Calculated properties

zincblende InN, (110) face, 10.7-Å-thick slab by RPBE => ionization potential 5.04 eV
PtCu6 (C2/m, #12) by GGA-PBE => mean atomic volume 12.6 Å³/atom
Na2CoGaO4 (C2/m, #12) by GGA-PBEsol => length of lattice vector a 10.61 Å, b-axis length 2.939 Å, cell parameter along the c axis 5.080 Å, crystal density 5.066 g/cc, average nearest-neighbor distance 2.044 Å, conventional-cell β 99.01 °
Ti2Ni2SiGe (Pmn21) by SevenNet-l3i5 (machine-learned potential) => transverse wave speed c_T in a polycrystalline solid 3.085 km s⁻¹, Debye temperature derived from elastic moduli 431.3 K
TiNb2Mo4 (Cm, #8), neutral missing Ti atom, 28-site supercell, all Δμ = 0 relative to the elemental phases by PET-MAD-S 1.6 (machine-learned potential) => defect formation energy 2.83 eV
CaMnSi (P4/nmm, #129), (100) face, 9.7-Å-thick slab by r²SCAN+rVV10 => magnetization M 0.94 Bohr magnetons per atom
ordered TaAs1.5P0.5 (Cm, #8), neutral interstitial N, 36-site supercell, all Δμ = 0 relative to the elemental phases by GGA-PBEsol => defect formation energy 1.61 eV
Li3AuS2 (Ibam, #72), (010) face, 16.9-Å-thick slab by GGA-PBEsol => ionization potential 4.08 eV